BaZrFe$_{4}$P$_{4}$ (C2/m, no. 12), (100) in-plane biaxial strain of -0.8%; DFT (PBE); density of states within about 0.2 eV of the Fermi level 0.653 states/eV per atom; energy relative to the unstrained cell 0.873 meV/atom; mean in-plane stress, positive in tension -1.049 GPa
BiSi$_{3}$ (Im$\bar{3}$m, no. 229), (001) in-plane biaxial strain of +1%; SevenNet-0 (machine-learned potential); volume 21 Å³ per atom
Ba2PbSn3O9 (P4/mmm), at 10 GPa; DFT (PBE); volume 14 Å³ per atom
Ba$_{2}$HfPbO$_{6}$ (P4/mmm, no. 123); AM05 (remark: doubtful: the gap is so narrow that the bands may be inverted); hole mass (harmonic mean over directions) 1.387 m_e